Calculated properties

Q: What does r2SCAN give for a Cd interstitial defect (Cdᵢ) in high-temperature Ru₂Ge₃?
A: The volume that one added Cd atom takes up is 14.5 Å³ and the change of the cell's net moment with one Cd atom added is 0.00 μB.

Q: What does r2SCAN+rVV10 give for interstitial Cd (Cdᵢ) in ordered CdTe₀.₂Se₀.₈ [P3m1]?
A: The volume that one added Cd atom takes up is 18.8 Å³ and the change of the cell's net moment with one Cd atom added is 0.00 μB.

Q: What does r2SCAN+rVV10 give for a Cd interstitial defect (Cdᵢ) in ordered Mg₀.₅Hg₀.₅Se₀.₅S₀.₅ [R3m] (remark: with one Hg atom pushed out of its site)?
A: The volume that one added Cd atom takes up is 23.5 Å³.

Task: estimate the r2SCAN result for a Cd interstitial defect (Cdᵢ) in Ca₄Pd₃Cu [Pmm2] (remark: with one Pd atom pushed out of its site).
Answer: volume that one added Cd atom takes up 25.8 Å³

Q: What does r2SCAN+rVV10 give for interstitial Cd (Cdᵢ) in ordered Hg₀.₂Cd₀.₈S [R3m] (remark: with one Hg atom pushed out of its site)?
A: The volume that one added Cd atom takes up is 28.9 Å³.